1. RbNi12CuZn9Sb2 (P4/mmm): r2SCAN meta-GGA heat of formation -0.2 eV per atom
2. PdCl2 (Pnnm): HSE06 hybrid DFT net magnetization 0.0 Bohr magnetons per atom
3. Ta4GeC3(10-12) slab (P63/mmc): GGA-PBEsol surface energy per unit area 2.4 J/m^2
4. Mo6Co5Si2 (C2/m): GGA-PBEsol heat of formation -0.3 eV per atom
5. FeOs (Pm-3m), (210) surface: r2SCAN meta-GGA work function φ 4.6 eV
6. Ba6Zn6Ge6O23(O2) (P1): r2SCAN meta-GGA volume 16 Å^3/atom
7. Mo3NH3(0001) slab (R-3m): RPBE DFT (RPBE) adsorption energy for H* -0.96 eV, ΔE_ads(OH) at the RPBE level 0.96 eV, E_ads(H) − E_ads(OH) (RPBE) -1.92 eV
8. Na2CaAl2SiO4(PO4)2 (Cc): r2SCAN meta-GGA calculated density 3.10 g/cm^3, ΔE vs. competing phases 51 meV atom⁻¹, energy of cohesion 5.71 eV per atom
9. ZnIn15O24 (R-3): HSE06 hybrid DFT computed energy gap 0.6 eV
10. Ta (P2/m): GGA-PBEsol calculated density 16.94 g/cm^3, ΔE vs. competing phases 40 meV atom⁻¹, Fermi-level density of states 1.20 per eV per atom; vs expt.: Ta (Im-3m): density 16.6 g/cm³ (bulk)
11. Rh2TiSn(111) slab (P4/mmm), sites: 2: RPA, on RPBE's structures E_ads^RPA(CO) -0.83 eV
12. Ba4O3 (Cmcm): r2SCAN meta-GGA (remark: the magnetic order is undecided) largest local moment 0.09 μ_B, magnetization 0.07 T, magnitude of the spin polarisation P at the Fermi energy 14 %
13. KGaTe2 (I4/mcm): HSE06 hybrid DFT computed minimum direct band gap 1.73 eV, bandgap calculated with spin–orbit coupling (SOC) 1.29 eV, calculated density 4.60 g/cm^3, ΔE vs. competing phases 9 meV atom⁻¹
14. Bi2MgCd2I3Br9 (P31m): HSEsol computed energy gap 3.3 eV
15. Cs2NaAl2AsSe3 (Pnma): r2SCAN+rVV10 net magnetization 0.0 Bohr magnetons per atom
16. Zn20Al19As18P3S20 (Cm), (001) surface: r2SCAN meta-GGA (remark: may be polar) surface energy per unit area 0.8 J/m^2
17. In7AlAs8 (P21212): r2SCAN+rVV10 net magnetization 0.0 Bohr magnetons per atom
18. La2Y2O4TeF2 (I4/mmm): r2SCAN meta-GGA computed minimum direct band gap 2.35 eV
19. Ag13Zn2 (P-1): RPBE (remark: −0.03 eV and +0.04 eV on other faces) E_ads(H) − E_ads(OH) (RPBE) 0.23 eV
20. YBiMg2O6 (R3): r2SCAN meta-GGA net magnetization 0.0 Bohr magnetons per atom
21. Pt6ZnAl(112) slab (P4/mmm): r2SCAN meta-GGA work function φ 5.2 eV
22. Ge3Ta4O16 (I-43m): HSE06 hybrid DFT net magnetization 0.0 Bohr magnetons per atom
23. Sc2NiSb2 (P-4m2): r2SCAN meta-GGA bulk elastic modulus 88 GPa
24. GaIrV2O8 (C2/m): r2SCAN+U G-modulus 58 GPa, Young's modulus E 149 GPa
25. ScTiTaOs4Al(211) slab (P4/mmm): GGA-PBEsol surface energy per unit area 3.1 J/m^2
26. NbNiB (Cmcm): r2SCAN meta-GGA bulk elastic modulus 255 GPa
27. Cu3CrS4 (P-43m): HSE06 hybrid DFT computed energy gap 0.0 eV
28. HgAu2SnTe4 (I-42m): r2SCAN+rVV10 computed energy gap 0.0 eV
29. BaTh2N3 (C2/m): r2SCAN meta-GGA volume 19 Å^3/atom
30. HgZn3Te4 (I-42m): HSE06 hybrid DFT computed energy gap 1.6 eV
31. PdPS (Pbcn): r2SCAN meta-GGA volume 19 Å^3/atom
32. In2Ga4Al2SbAs7 (Pm): r2SCAN+rVV10 bulk elastic modulus 68 GPa